Calculated properties

Crystal & Space group & observed & Theory & Result \\
\hline
Zr$_2$FeCo$_3$ & R-3m & - & revTPSS & formation energy -0.31 eV per atom \\
Sc$_3$Sn & P6$_3$/mmc & - & r2SCAN & calculated band gap 0.00 eV \\
GaAlO$_2$ & R-3m & - & r2SCAN & mass density 5.19 g/cm³; formation energy ΔE$_{cp}$ relative to the most competing phases 97 meV per atom; crystal binding energy relative to isolated atoms 5.44 eV per atom; density of states at the Fermi level 0.01 per eV per atom \\
CuScSe$_2$ & Pnma & CuScSe2 (trigonal, P-3): density 5.39 g/cm³ (X-ray) & r2SCAN+rVV10 & mass density 5.40 g/cm³; formation energy ΔE$_{cp}$ relative to the most competing phases 10 meV per atom; crystal binding energy relative to isolated atoms 4.71 eV per atom \\
Nd$_5$Co$_2$O$_{12}$ & C2/m & - & HSE06 & formation energy -2.57 eV per atom \\
antifluorite Be$_2$C & - & - & diffusion Monte Carlo on cohesion (with LDA's fixed nodes, against r2SCAN) & diffusion Monte Carlo correction to the cohesive energy -0.30 eV per atom \\
Ge3Se4 & P21/c & - & optB86b-vdW & magnetic moment 0.00 μB per atom \\
antifluorite Rb$_2$Te & Fm-3m & - & r2SCAN & volume per atom 52.1 Å³/atom \\